When the (001) face of W-Ni compound WNi8 (space group I4/mmm) (3.5 Å thick) is calculated with MEAM (force field), the surface energy is 1.99 J/m2.

When the (110) face of Hf-Au compound Hf2Au3 (space group I4/mmm) (7.3 Å thick) is calculated with GGA-PBEsol, the theoretical band gap is 0.00 eV.

We ran r²SCAN+rVV10 on a freestanding sheet of platinum tin niobium sulfide (PtSnNb2S8) (space group Pm) (2-layer-thick film) and found that its work function is 5.97 eV.

When platinum palladium telluride (PtPd3Te8) (space group P-3m1) is calculated with GGA-PBEsol, the lowest optical phonon at the zone centre (negative if imaginary) is 29.10 cm⁻¹.

When the (10-10) face of tin germanide (SnGe) (space group P6_3mc) (3.7-Å-thick slab passivated with hydrogen) is calculated with GGA-PBEsol, the ionization energy is 4.86 eV.

We ran r2SCAN meta-GGA on the (11-20) face of Ag-Cu compound Ag3Cu (space group P-6m2) (5.6 Å thick) and found that its mean distance to the nearest neighbour is 2.602 Å, its distance between the film's outermost nuclei is 4.188 Å and its shortest distance between two atoms is 2.424 Å.

When a neutral Sc antisite on the Cu site in Sc-Fe-Cu compound Sc5Fe2Cu (space group Fmmm) (supercell size: 32 atoms) is calculated with HSE06 hybrid DFT, the density of states within about 0.4 eV of the Fermi level is 0.641 states/eV per atom, the spin polarisation near the Fermi level is -5.32 %, the net spin moment of the cell is 10.98 μB and the largest spin moment on one atom is 2.825 μB.

When Ge substituting for Co in Co2ZrSi2 (space group I4/mmm) (1 in 10) is calculated with HSE06 hybrid DFT (remark: doubtful: it includes the strain energy of another functional's geometry), the substitution energy is 2.32 eV.